| Crystal | Space group | System | Theory | Result |
|---|---|---|---|---|
| Tl2CaTe2 | R-3m | - | HSE | computed band gap 1.02 eV |
| LiHfPtGa | F-43m | - | r2SCAN+rVV10 | volume 15.3 Å³ per atom |
| Ge4Si4B9As8N9 | P3m1 | - | HSE | computed least direct gap 2.06 eV; computed band gap with spin-orbit coupling 1.94 eV |
| Mg29Ga2Te32 | P-42m | (100) surface | r2SCAN+rVV10 | surface energy 0.72 J/m² |
| Mg2TaN3 | Cmcm | - | DD-r2SCANH with spin-orbit coupling | computed band gap 3.48 eV |
| NaYMgMoO6 | Pc | - | r²SCAN | energy of formation -2.77 eV per atom |
| RhSiSe3 | R-3 | - | r2SCAN+rVV10 | bulk modulus 44 GPa |
| MgZn2Cl6 | Pmmn | - | r2SCAN+rVV10 | net moment 0.00 μB per atom |
| Na2La2AlV2O10 | I4/mmm | - | r²SCAN | largest atomic moment 0.30 μB; magnetisation 0.00 T; size of the spin polarisation at Fermi level 0.00 %; lead of parallel spins over the best other order -31 meV per magnetic atom |
| Ca3Mg3Te2O12 | R3 | - | r2SCAN+rVV10 | bulk modulus 116 GPa |
| Ca3Dy2O6 | C2/m | (10-1) facet | r²SCAN | surface energy 0.79 J/m² |
| GaAlN2 | F-43m | C_N defect | the study of a defect (r2SCAN, against HSE06's band edges) | defect's formation energy in mid-gap, under the growth that favours it 2.14 eV |
| ZnAlAsS | R3m | - | DD-r2SCANH with spin-orbit coupling | computed band gap 2.55 eV |
| monoclinic BaCO3 | P21/m | - | r2SCAN+rVV10 | computed band gap 4.94 eV |
| Na2HgSe2 | C2/m | - | r2SCAN+rVV10 | bulk modulus 21 GPa |
| CoInTe2 | C2 | (111) facet | r2SCAN+rVV10 | surface energy 0.50 J/m² |